Formula, Symmetry, Method, Effective mass of electrons [m_0], measured
InZrS3Cl, P21/m, r2SCAN+rVV10, 0.61, -
tetragonal copper mercury iodide, "I-4, tetragonal", r2SCAN+D4, 0.28, -
Rb2SnBr4, Cmce, r2SCAN+rVV10, 0.34, -
orthorhombic potassium peroxide, "Cmce, orthorhombic", DFT-r2SCAN, 1.12, -
Tl2CaHfS4, C2/c, r2SCAN+rVV10, 0.97, -
tetragonal bismuth pentafluoride, "I4/m, tetragonal", DFT-r2SCAN, 1.07, -
KLaHg2Se4, P-3m1, r2SCAN+rVV10, 0.10, -
tetragonal cadmium indium selenide, "I-42m, tetragonal", r2SCAN+rVV10, 0.14, "CdIn2Se4 (phase not stated): electron mass = 0.15 m_e (approximate, thermoelectric power)"
Mg2GaSbO6, R3, DFT-r2SCAN, 0.37, -
InS, C2/m, r2SCAN+rVV10, 0.32, "InS (orthorhombic, Pnnm): electron mass = 0.4 m_e"
rhombohedral MnMgBr4, "R-3m, rhombohedral", r2SCAN+U+rVV10, 1.55, -
rhombohedral Mn2SbI, "R-3m, rhombohedral", r2SCAN+rVV10, 0.32, -
trigonal BiSmO2S, "P3m1, trigonal", DFT-r2SCAN, 0.59, -
Hg3Se2Cl2, I213, r2SCAN+rVV10, 0.32, -